Relaxed structures from a DFT study of Se on As's site at the As core of the 30° Shockley partial in GaAs (F-43m)

They can include metastable forms and reference structures, such as a clean host or a free molecule. Learned potentials proposed many of the starting structures, and made any amorphous part.

The defect in the dipole's cell (As287Ga288Se, charge +1), relaxed in r2SCAN:
576
Lattice="21.4436 -19.6645 0.9696 20.3312 19.6645 -0.8532 0 0 16.0337" pbc="T T T"
As 12.495 9.408 -0.36
Ga 28.723 10.215 -0.288
As 17.198 6.133 -0.184
As 24.152 6.118 -0.154
Ga 19.52 6.94 -0.152
Ga 26.458 6.929 -0.207
As 19.489 9.393 -0.165
As 26.426 9.383 -0.211
Ga 14.831 10.216 -0.233
Ga 21.806 10.2 -0.159
As 14.855 12.676 -0.206
Ga 24.111 13.457 -0.153
Ga 17.267 3.683 -0.118
Ga 24.22 3.666 -0.099
As 21.8 12.658 -0.124
Ga 17.186 13.487 -0.133
As 24.107 15.926 -0.077
Ga 22.027 0.397 0.044
As 17.25 15.943 -0.047
Ga 19.577 16.777 -0.021
As 12.963 -0.455 0.144
Ga 15.216 0.417 0.054
Ga 26.862 -2.859 0.236
Ga 12.995 -2.918 0.287
As 29.295 -6.936 0.401
As 31.644 -3.585 0.394
Ga 10.733 -6.314 0.47
Ga 31.624 -6.066 0.494
As 10.764 -3.901 0.478
As 8.393 -7.011 0.594
Ga 6.088 -3.036 0.703
Ga 33.999 -2.806 0.86
Se 6.153 -0.442 0.862
Ga 3.838 0.467 0.961
As 41.225 -0.425 1.099
Ga 38.932 0.414 1.159
As 4.223 2.887 1.2
As 34.164 -0.365 1.278
Ga 6.579 3.696 1.269
As 6.637 6.148 1.368
Ga 34.488 3.747 1.504
As 34.525 6.189 1.535
Ga 8.986 6.934 1.558
Ga 11.33 10.257 1.617
As 11.431 2.817 1.686
As 32.19 2.994 1.673
As 13.692 6.134 1.722
Ga 29.908 6.991 1.67
As 29.891 9.432 1.692
As 9.582 -0.632 1.76
Ga 13.754 3.68 1.799
Ga 27.68 3.674 1.848
As 27.622 6.131 1.789
Ga 16.023 6.948 1.806
As 16.002 9.403 1.784
As 22.961 9.386 1.841
Ga 18.328 10.212 1.838
Ga 25.271 10.192 1.802
As 25.261 12.648 1.834
As 18.435 2.857 1.91
As 25.383 2.852 1.909
Ga 20.749 3.669 1.919
As 20.681 6.122 1.861
Ga 22.994 6.931 1.851
As 18.339 12.668 1.874
Ga 20.657 13.482 1.893
As 23.22 -0.422 2.047
As 30.043 -0.41 1.953
Ga 25.521 0.4 2.008
As 20.703 15.94 1.976
Ga 23.014 16.766 1.972
As 16.277 -0.415 2.113
Ga 11.77 0.409 2.08
Ga 18.578 0.409 2.068
As 18.729 -16.787 2.207
Ga 21.037 -15.953 2.175
As 21.104 -13.5 2.25
As 21.044 -3.686 2.189
Ga 16.413 -2.867 2.216
Ga 23.357 -2.872 2.191
Ga 16.496 -12.669 2.311
Ga 23.421 -12.68 2.26
As 16.501 -10.219 2.334
As 23.449 -10.226 2.288
Ga 18.809 -9.404 2.29
Ga 25.773 -9.413 2.332
As 18.789 -6.952 2.273
As 25.768 -6.957 2.305
Ga 21.101 -6.138 2.256
As 14.119 -3.704 2.307
As 28.053 -3.679 2.284
Ga 30.373 -2.821 2.32
Ga 14.158 -6.16 2.351
Ga 28.093 -6.134 2.377
Ga 9.564 -3.025 2.41
Ga 32.17 0.654 2.376
As 30.45 -10.256 2.484
Ga 11.876 -9.446 2.466
As 11.863 -7.001 2.496
As 32.794 -6.933 2.535
Ga 7.232 -6.215 2.612
As 7.255 -3.755 2.679
Ga 35.136 -6.149 2.756
As 35.191 -3.691 2.842
Ga 7.584 0.444 2.837
Ga 37.545 -2.889 2.936
As 2.843 -0.432 2.983
Ga 0.547 0.424 3.031
As 37.791 -0.436 3.145
Ga 35.507 0.367 3.243
As 7.802 2.861 3.267
As 35.616 2.856 3.459
Ga 10.193 3.605 3.618
As 10.168 6.083 3.598
Ga 33.378 6.987 3.559
As 12.497 9.411 3.65
Ga 31.083 3.845 3.688
As 31.05 6.26 3.678
Ga 12.501 6.939 3.701
Ga 28.735 10.218 3.716
As 14.93 2.856 3.847
As 28.842 2.858 3.84
As 17.192 6.126 3.826
Ga 26.465 6.942 3.798
As 19.49 9.392 3.843
As 26.432 9.395 3.796
Ga 14.83 10.223 3.777
Ga 21.808 10.204 3.85
As 14.847 12.685 3.805
As 21.919 2.852 3.933
Ga 17.259 3.673 3.895
Ga 24.222 3.667 3.907
As 24.16 6.121 3.853
Ga 19.515 6.937 3.858
As 21.814 12.663 3.884
Ga 17.179 13.489 3.881
Ga 24.127 13.476 3.858
As 24.177 15.939 3.935
Ga 22.063 0.401 4.041
Ga 28.914 0.378 3.978
As 17.233 15.945 3.973
Ga 19.558 16.775 3.996
As 19.767 -0.418 4.063
As 26.628 -0.424 4.056
Ga 15.06 0.412 4.086
As 22.182 -16.781 4.172
Ga 17.576 -15.962 4.23
Ga 24.505 -15.95 4.189
As 17.578 -3.689 4.217
As 24.531 -3.693 4.219
Ga 19.881 -2.869 4.184
As 12.731 -0.434 4.198
As 17.637 -13.504 4.298
As 24.583 -13.497 4.265
Ga 19.946 -12.681 4.263
Ga 26.913 -12.681 4.333
As 19.964 -10.226 4.291
As 26.951 -10.222 4.35
Ga 22.28 -9.409 4.289
As 15.328 -6.963 4.34
As 22.265 -6.956 4.27
Ga 17.632 -6.141 4.279
Ga 24.586 -6.145 4.294
Ga 12.944 -2.883 4.298
Ga 26.849 -2.868 4.252
As 13.049 -10.241 4.437
Ga 15.349 -9.412 4.35
As 29.299 -6.933 4.408
As 31.66 -3.583 4.398
Ga 29.285 -9.404 4.46
Ga 10.673 -6.146 4.486
Ga 31.63 -6.065 4.5
As 10.639 -3.663 4.504
As 8.384 -6.994 4.603
Ga 6.159 -2.909 4.729
As 6.407 -0.442 4.821
Ga 34.04 -2.844 4.853
Ga 4.084 0.435 4.946
Ga 32.256 0.649 4.86
As 41.158 -0.424 5.126
Ga 38.867 0.417 5.199
As 4.248 2.884 5.205
As 34.381 -0.431 5.273
Ga 6.591 3.692 5.277
As 6.648 6.148 5.367
Ga 34.51 3.752 5.483
As 34.534 6.193 5.543
As 32.228 2.974 5.637
Ga 8.99 6.939 5.562
Ga 11.331 10.261 5.626
As 11.391 2.791 5.72
As 13.681 6.118 5.736
Ga 29.902 7.002 5.708
As 29.889 9.441 5.712
Ga 13.732 3.656 5.818
Ga 27.671 3.679 5.826
As 27.617 6.136 5.797
Ga 16.014 6.939 5.814
As 15.999 9.396 5.79
As 22.96 9.383 5.849
Ga 18.326 10.207 5.844
Ga 25.269 10.19 5.812
As 25.257 12.642 5.849
As 30.244 -0.352 5.947
As 18.441 2.857 5.916
As 25.376 2.853 5.918
Ga 20.753 3.669 5.926
As 20.683 6.121 5.868
Ga 22.995 6.93 5.857
As 18.342 12.664 5.878
Ga 20.661 13.484 5.896
Ga 18.596 0.408 6.04
Ga 25.484 0.399 6.046
As 20.715 15.942 5.974
Ga 23.027 16.78 5.954
As 16.303 -0.42 6.059
As 23.193 -0.425 6.074
As 18.715 -16.785 6.219
Ga 21.027 -15.952 6.188
As 21.04 -3.687 6.204
Ga 16.413 -2.872 6.209
Ga 23.352 -2.874 6.203
As 21.099 -13.498 6.259
Ga 16.502 -12.665 6.317
Ga 23.418 -12.675 6.27
As 16.503 -10.216 6.347
As 23.45 -10.221 6.296
Ga 18.81 -9.403 6.301
Ga 25.776 -9.405 6.342
As 18.787 -6.952 6.287
As 25.776 -6.948 6.313
Ga 14.162 -6.162 6.345
Ga 21.099 -6.139 6.269
As 14.119 -3.708 6.284
As 28.076 -3.66 6.288
Ga 30.402 -2.784 6.318
Ga 11.63 0.389 6.272
Ga 11.876 -9.447 6.44
As 11.865 -7.003 6.436
Ga 28.105 -6.12 6.384
As 30.452 -10.253 6.491
As 32.791 -6.93 6.546
Ga 7.225 -6.219 6.633
Ga 9.523 -3.008 6.628
As 7.226 -3.775 6.715
Ga 35.131 -6.145 6.776
As 35.176 -3.687 6.878
As 2.872 -0.417 6.914
Ga 37.525 -2.876 6.957
Ga 0.58 0.425 6.99
Ga 7.36 0.445 6.955
As 37.71 -0.417 7.199
As 9.519 -0.613 7.255
Ga 35.412 0.445 7.332
As 7.762 2.861 7.291
As 35.6 2.902 7.479
Ga 10.155 3.615 7.634
As 10.158 6.09 7.607
Ga 33.371 6.993 7.566
Ga 31.086 3.726 7.674
As 31.069 6.18 7.675
Ga 12.494 6.94 7.709
As 12.496 9.411 7.657
Ga 28.722 10.22 7.728
As 28.814 2.883 7.838
As 17.198 6.134 7.833
Ga 26.458 6.93 7.81
As 26.426 9.383 7.806
Ga 14.832 10.218 7.783
As 14.856 12.678 7.81
Ga 29.001 0.438 7.911
As 21.914 2.849 7.944
As 14.952 2.855 7.853
Ga 17.266 3.684 7.899
Ga 24.22 3.666 7.918
As 24.152 6.119 7.863
Ga 19.52 6.94 7.865
As 19.489 9.394 7.852
Ga 21.805 10.203 7.858
As 21.804 12.659 7.893
Ga 17.187 13.488 7.883
Ga 24.112 13.473 7.864
As 24.137 15.93 7.94
As 26.701 -0.412 8.032
As 17.25 15.944 7.969
Ga 19.578 16.779 7.996
As 19.724 -0.416 8.081
Ga 15.219 0.417 8.069
Ga 22.027 0.397 8.061
As 22.19 -16.781 8.172
Ga 17.577 -15.957 8.246
Ga 24.514 -15.946 8.186
As 17.561 -3.685 8.227
As 24.542 -3.685 8.225
Ga 19.867 -2.867 8.194
As 12.972 -0.454 8.158
As 17.637 -13.5 8.309
As 24.586 -13.494 8.267
Ga 19.946 -12.679 8.274
Ga 26.919 -12.687 8.336
As 19.968 -10.224 8.3
Ga 22.283 -9.407 8.298
As 22.272 -6.953 8.278
Ga 17.619 -6.139 8.289
Ga 24.592 -6.139 8.301
Ga 12.989 -2.916 8.304
Ga 26.862 -2.859 8.253
As 13.027 -10.221 8.445
As 26.952 -10.226 8.357
Ga 15.336 -9.411 8.359
As 15.312 -6.959 8.351
As 29.295 -6.934 8.418
As 31.644 -3.584 8.41
Ga 29.285 -9.406 8.468
Ga 10.73 -6.308 8.486
Ga 31.624 -6.065 8.511
As 10.758 -3.897 8.493
As 8.392 -7.009 8.61
Ga 6.096 -2.901 8.733
Ga 34 -2.806 8.877
As 6.138 -0.425 8.876
Ga 3.902 0.45 8.982
As 41.226 -0.423 9.113
Ga 38.934 0.414 9.175
As 4.218 2.89 9.219
As 34.167 -0.364 9.295
Ga 6.577 3.695 9.284
As 6.638 6.149 9.386
Ga 34.489 3.747 9.521
As 34.526 6.189 9.551
Ga 8.983 6.937 9.574
Ga 11.33 10.258 9.634
As 11.431 2.815 9.7
As 32.191 2.994 9.69
As 13.692 6.134 9.738
Ga 29.908 6.992 9.687
As 29.891 9.433 9.708
As 9.588 -0.62 9.78
Ga 13.749 3.68 9.815
As 27.622 6.131 9.805
Ga 16.022 6.948 9.822
As 16.002 9.404 9.801
Ga 25.27 10.195 9.818
As 25.262 12.648 9.848
As 18.435 2.857 9.927
As 25.383 2.852 9.926
Ga 20.748 3.669 9.936
Ga 27.68 3.674 9.865
As 20.681 6.122 9.878
Ga 22.994 6.932 9.868
As 22.961 9.386 9.857
Ga 18.328 10.213 9.854
As 18.339 12.669 9.89
Ga 20.657 13.485 9.907
As 30.045 -0.409 9.97
Ga 25.521 0.4 10.025
As 20.707 15.942 9.991
Ga 23.019 16.774 9.969
As 16.279 -0.415 10.129
As 23.219 -0.422 10.064
Ga 11.771 0.403 10.089
Ga 18.578 0.409 10.085
As 18.728 -16.787 10.224
Ga 21.036 -15.953 10.191
As 21.043 -3.686 10.206
Ga 16.411 -2.867 10.233
Ga 23.356 -2.872 10.208
As 21.104 -13.5 10.267
Ga 16.496 -12.668 10.327
Ga 23.422 -12.678 10.276
As 23.449 -10.224 10.305
Ga 18.81 -9.404 10.306
Ga 25.773 -9.411 10.349
As 18.789 -6.952 10.29
As 25.768 -6.956 10.323
Ga 21.101 -6.138 10.273
As 14.117 -3.703 10.322
As 28.053 -3.679 10.301
Ga 30.374 -2.821 10.336
As 16.501 -10.218 10.351
Ga 14.157 -6.158 10.368
Ga 28.093 -6.133 10.394
Ga 9.557 -3.009 10.422
Ga 32.172 0.654 10.392
As 30.45 -10.254 10.501
Ga 11.876 -9.444 10.482
As 11.862 -6.999 10.511
As 32.794 -6.932 10.552
Ga 7.231 -6.206 10.628
As 7.252 -3.758 10.68
Ga 35.136 -6.148 10.773
Ga 7.504 0.425 10.754
As 35.191 -3.691 10.859
Ga 37.545 -2.888 10.952
As 2.83 -0.424 10.987
Ga 0.545 0.425 11.05
As 37.795 -0.435 11.163
Ga 35.51 0.367 11.261
As 7.798 2.833 11.275
As 35.617 2.856 11.476
Ga 10.173 3.596 11.623
As 10.166 6.078 11.611
Ga 33.378 6.987 11.576
Ga 31.084 3.844 11.705
As 31.05 6.26 11.695
Ga 12.497 6.936 11.716
As 12.496 9.409 11.666
Ga 28.736 10.216 11.733
As 17.191 6.126 11.843
Ga 26.465 6.941 11.815
As 26.432 9.395 11.812
Ga 14.829 10.223 11.793
As 14.847 12.684 11.822
As 14.929 2.856 11.862
As 21.919 2.851 11.95
As 28.842 2.858 11.857
Ga 17.258 3.673 11.911
Ga 24.221 3.666 11.924
As 24.16 6.121 11.869
Ga 19.515 6.937 11.874
As 19.49 9.392 11.86
Ga 21.807 10.204 11.865
As 21.814 12.663 11.898
Ga 17.178 13.489 11.897
Ga 24.126 13.476 11.867
As 24.176 15.939 11.939
Ga 28.914 0.377 11.995
As 17.232 15.945 11.99
Ga 19.557 16.776 12.007
As 19.766 -0.418 12.081
As 26.628 -0.424 12.073
Ga 15.062 0.413 12.103
Ga 22.062 0.401 12.059
As 22.181 -16.78 12.187
Ga 17.576 -15.962 12.246
Ga 24.504 -15.943 12.194
As 17.578 -3.689 12.233
As 24.531 -3.693 12.236
Ga 19.881 -2.869 12.201
As 12.735 -0.435 12.21
As 17.638 -13.504 12.314
As 24.582 -13.492 12.283
Ga 19.946 -12.681 12.279
Ga 26.914 -12.68 12.347
As 19.964 -10.225 12.308
Ga 22.28 -9.409 12.306
As 22.265 -6.956 12.287
Ga 17.632 -6.141 12.296
Ga 24.586 -6.145 12.311
Ga 12.945 -2.884 12.316
Ga 26.849 -2.867 12.269
As 26.951 -10.221 12.368
Ga 15.349 -9.412 12.367
As 15.328 -6.963 12.357
As 29.299 -6.932 12.425
As 31.661 -3.583 12.416
As 13.049 -10.241 12.453
Ga 29.285 -9.403 12.477
Ga 10.673 -6.147 12.503
Ga 31.63 -6.065 12.517
As 10.64 -3.664 12.512
As 8.385 -6.997 12.615
Ga 6.157 -2.91 12.722
As 6.397 -0.442 12.824
Ga 34.04 -2.844 12.87
Ga 4.079 0.433 12.942
Ga 32.257 0.648 12.876
As 41.159 -0.424 13.146
Ga 38.867 0.417 13.221
As 4.243 2.882 13.212
As 34.382 -0.431 13.29
Ga 6.588 3.685 13.267
As 6.648 6.142 13.381
Ga 34.51 3.752 13.5
As 34.534 6.193 13.56
Ga 8.989 6.935 13.573
Ga 11.33 10.259 13.642
As 11.387 2.792 13.73
As 32.228 2.974 13.653
Ga 29.903 7 13.725
As 29.89 9.439 13.729
Ga 13.731 3.656 13.833
Ga 27.671 3.679 13.843
As 13.679 6.117 13.751
As 27.617 6.135 13.813
Ga 16.014 6.938 13.831
As 15.998 9.396 13.807
Ga 25.269 10.186 13.828
As 18.44 2.857 13.932
As 25.376 2.852 13.935
Ga 20.753 3.669 13.943
As 20.683 6.121 13.884
Ga 22.995 6.929 13.873
As 22.959 9.383 13.865
Ga 18.326 10.206 13.861
As 25.254 12.64 13.861
As 18.341 12.663 13.894
Ga 20.66 13.482 13.909
As 30.244 -0.352 13.964
As 20.71 15.941 13.988
Ga 23.021 16.77 13.953
As 16.301 -0.42 14.078
As 23.193 -0.425 14.091
Ga 18.596 0.408 14.058
Ga 25.484 0.399 14.063
As 18.715 -16.785 14.237
Ga 21.027 -15.952 14.201
As 21.04 -3.687 14.221
Ga 16.414 -2.872 14.226
Ga 23.352 -2.874 14.22
As 21.099 -13.498 14.277
Ga 16.502 -12.666 14.334
Ga 23.417 -12.674 14.286
As 23.449 -10.22 14.314
Ga 18.81 -9.404 14.318
As 18.787 -6.952 14.304
As 25.776 -6.948 14.331
Ga 21.099 -6.139 14.286
As 14.121 -3.709 14.301
As 28.076 -3.66 14.305
Ga 30.402 -2.784 14.335
Ga 11.642 0.397 14.281
As 16.503 -10.216 14.363
Ga 25.776 -9.405 14.359
Ga 14.163 -6.163 14.362
Ga 28.105 -6.12 14.401
As 30.452 -10.256 14.507
Ga 11.877 -9.448 14.457
As 11.866 -7.005 14.452
As 32.79 -6.931 14.563
Ga 7.227 -6.236 14.646
Ga 9.537 -3.021 14.639
As 7.235 -3.782 14.706
Ga 35.13 -6.146 14.793
As 35.175 -3.688 14.895
As 2.879 -0.424 14.92
Ga 7.402 0.46 14.895
Ga 37.524 -2.877 14.974
Ga 0.578 0.425 15.012
As 37.708 -0.417 15.218
As 9.524 -0.626 15.274
As 7.752 2.861 15.306
Ga 35.41 0.445 15.35
As 35.6 2.902 15.497
As 10.154 6.085 15.622
Ga 33.371 6.992 15.583
Ga 10.161 3.609 15.652
Ga 31.086 3.725 15.69
As 31.07 6.179 15.693
Ga 12.493 6.937 15.725
Ga 29.001 0.438 15.928
As 14.951 2.854 15.869
As 28.814 2.882 15.855
As 26.701 -0.412 16.049
As 21.914 2.849 15.961
As 19.724 -0.417 16.098
As 22.19 -16.781 16.188
Ga 24.514 -15.948 16.191
As 17.562 -3.685 16.244
As 24.542 -3.685 16.242
Ga 19.868 -2.867 16.211
Ga 17.576 -15.957 16.263
As 17.637 -13.5 16.326
As 24.586 -13.497 16.285
Ga 19.945 -12.679 16.291
Ga 26.919 -12.692 16.347
As 19.968 -10.224 16.317
Ga 22.283 -9.407 16.315
As 22.272 -6.953 16.295
Ga 17.62 -6.139 16.306
Ga 24.592 -6.139 16.318
As 26.952 -10.23 16.374
Ga 15.337 -9.412 16.376
As 15.313 -6.959 16.368
As 13.028 -10.222 16.462
Ga 29.284 -9.408 16.484
